First-principles data

TM run on SnPb3SSe3 in #107 (remark: doubtful: it includes the strain energy of another functional's geometry) finished: ΔEf = -0.5 eV per atom
WC run on BaSr2ZnTe4 in P2/m finished: ΔEf = -1.3 eV per atom
LDA run on VPt4Se8Te2 in P3m1 (remark: doubtful: it includes the strain energy of another functional's geometry) finished: ΔEf = -0.3 eV per atom
TM run on Co6IrPt in #123 (remark: doubtful: it includes the strain energy of another functional's geometry) finished: ΔEf = 0.0 eV per atom
r2SCAN run on PbZn3Se3Te in #25 finished: ΔEf = -0.6 eV per atom
r2SCAN run on HfTiNbPb in #99 finished: ΔEf = -0.1 eV per atom
r²SCAN+D3(BJ) run on C10H5ClF2As2OS in #2 finished: ΔEf = -0.2 eV per atom
r2SCAN run on V2AlB2 in Cmmm (remark: doubtful: it includes the strain energy of another functional's geometry) finished: ΔEf = -0.6 eV per atom
rMS-RPBEl run on Cu2CdSnS2Se2 in #5 (remark: doubtful: it includes the strain energy of another functional's geometry) finished: ΔEf = -0.3 eV per atom
HSE06+D3(BJ) run on C10H8N2O2S in P-1 finished: ΔEf = -0.1 eV per atom
LDA run on CdGeIn2O5 in P3m1 (remark: doubtful: it includes the strain energy of another functional's geometry) finished: ΔEf = -1.4 eV per atom
HSE06 run on NaCl-type indium monoarsenide finished: ΔEf = -0.1 eV per atom; vs experiment: InAs (ZnS type, F-43m): formation enthalpy -57.7 kJ/mol (298 K)
rev-vdW-DF2 run on V2Pt3S3Se7 in #156 finished: ΔEf = -0.5 eV per atom
vdW-DF-C09 run on TaCo in Immm (remark: doubtful: it includes the strain energy of another functional's geometry) finished: ΔEf = -0.2 eV per atom
PBEsol run on RbTlHg2Sb2 in #164 finished: ΔEf = -0.2 eV per atom
r²SCAN+D3(BJ) run on TiWS2Se2 in #164 finished: ΔEf = -1.0 eV per atom